First-principles data

| crystal | system | functional | remark | result |
|---|---|---|---|---|
| IrO<sub>2</sub> + I⁻ channel of DEA to gaseous IrO<sub>2</sub>I | - | PBE0-D3(BJ)//ωB97X-D3(BJ) | not checked against measurements | thermochemical threshold energy at 0 K -0.34 eV |
| amorphous InGaZnO<sub>4</sub> with a low mass density of 5.53 g cm⁻³ | Zn atom (bonded to 4 O; 3.97 Å from the defect) at an O vacancy holding one H (charge +1; as H on metal; the missing O was bonded to 1 In and 2 Zn; nearest metals Zn at 1.5 Å, Zn at 1.6 Å, In at 2.5 Å, Ga at 2.9 Å and Zn at 3.4 Å) | DFT (r2SCAN) | not checked against measurements; a learned potential made the glass; without the cell's charged background, about 0.2 eV higher per unit of positive charge; with the core hole its sign may differ | initial-state Zn 1s binding-energy shift (relative to its element's mean in the defect-free film) -0.44 eV; initial-state Zn 1s binding-energy shift (relative to the same atom without the defect) -0.07 eV |
| clean (0001) surface of ruthenium | C atom (in C2H5N; bonded to 3 H and N) of the adsorbed product of the step NMe2* → MeN=CH2* + H* (earlier: NMe2 is adsorbed alone), adsorbate coverage of 0.99 per nm² | r2SCAN+rVV10 | the product may have lower forms | bond length C-H 1.10 Å; bond length C-N 1.46 Å; height above the adsorbate-free surface's top heavy atom 2.8 Å |
| the reaction CCCCO* → CCC* + CO* on Mo(110) | - | harmonic transition-state theory on optB88-vdW//rev-vdW-DF2 | the same calculation in rev-vdW-DF2 missed its lab check on barriers | log10 of the forward rate constant in s⁻¹ (200 °C) 7.2; log10 of the forward rate constant in s⁻¹ (300 °C) 8.3; log10 of the forward rate constant in s⁻¹ (400 °C) 9.1; log10 of the backward rate constant in s⁻¹ (300 °C, per site at unit coverages) 3.3 |
| amorphous In-Ga-Zn oxide (In:Ga:Zn = 5:1:3) | H atom (neighbours In at 1.89 Å (which has 5 O), In at 2.16 Å (5 O); nearest O at 2.76 and 2.83 Å; H at 1.79 Å) at an O vacancy holding two H (charge +2; as one H on metal and a hydroxyl; the missing O was bonded to 3 In and 1 Zn; nearest metals In at 2.0 Å, In at 2.5 Å, In at 2.6 Å, Zn at 2.6 Å and In at 3.6 Å) | HSE06 on r2SCAN geometries | such values missed their lab check, which had only other elements; a learned potential made the glass | quadrupole coupling C_Q of ²H 0.045 MHz; field-gradient asymmetry η 0.18 |
| amorphous indium gallium zinc oxide with an atomic ratio of In:Ga:Zn = 1:3:6 | O atom (neighbours Ga at 1.90 Å (which has 3 O), Ga at 1.90 Å (4 O), Zn at 2.01 Å (4 O); 2.37 Å from the defect) at an O vacancy (charge 0; the missing O was bonded to 1 Ga and 3 Zn; nearest metals Zn at 2.1 Å, Zn at 2.1 Å, Zn at 2.5 Å, Ga at 2.6 Å and Ga at 3.1 Å) | r2SCAN ΔSCF | not checked against measurements; a learned potential made the glass | core-level O 1s binding-energy shift (relative to its element's mean in the defect-free film) 0.43 eV |
| the second intermediate in the aqueous cleavage of the Ge-O bond of Ge(OH)3-OGe(OH)3 (a cluster model of GeO2) by H2PO4⁻ | 3 further explicit waters, etchant at 1 mol/L, associative path; at this point: adduct | B3LYP-D4/C-PCM | - | Ge-O distance (bond to the leaving group) 2.153 Å |
| a-In-Ga-Zn-O (In:Ga:Zn = 5:1:6) containing an H_i defect | 162-atom supercell, sample 4 | DD-PBE0 | a learned potential made the glass; the activation energy is too high, to judge by measurements | long-range migration barrier from the deepest site (charge +1) 1.06 eV |
| HCl adsorbed on bare hexagonal La2O3(0001) | coverage 0.83 per nm², intact | r2SCAN+rVV10 | not checked against measurements; at best metastable, as a reacted form is lower in r2SCAN+rVV10 | adsorption energy (negative if bound) -0.27 eV |
| dissociative (e,2e) ionization of gas-phase Rh(PF<sub>3</sub>)<sub>4</sub> to PF<sub>3</sub>⁺ and neutral Rh(PF<sub>3</sub>)<sub>3</sub> | - | PBE0-D3(BJ)//ωB97X-D3(BJ) | not checked against measurements | thermochemical threshold energy at 0 K 12.56 eV |
| cubic GaAs | Te<sub>As</sub> defect, +1 charge state, 1 × 10²⁰ defects per cm³, excluding phonon scattering by free carriers | PBEsol (partly with r2SCAN force constants) + T-matrix and Boltzmann transport | the same calculation in r2SCAN missed its lab check on dopants that give free carriers | lattice thermal conductivity at 300 K (with only the defect's mass change) 30.8 W/(m K) |
| W-doped polar orthorhombic (Pca2_1) Hf<sub>0.5</sub>Zr<sub>0.5</sub>O<sub>2</sub> with W on 12.5% of the cation sites and compensating vacancies on 6.25% of the cation sites | fully relaxed, one Zr<sub>14</sub>Hf<sub>12</sub>W<sub>4</sub>O<sub>64</sub> special quasirandom structure (SQS), single-domain, x_1 along the long axis and x_3 along P, with P referenced to fluorite | hybrid DFT (HSE06) | not checked against measurements; the polar phase is strongly distorted; functionals disagree widely | piezoelectric constant d33,f of a clamped film (along c) -5.98 pm/V |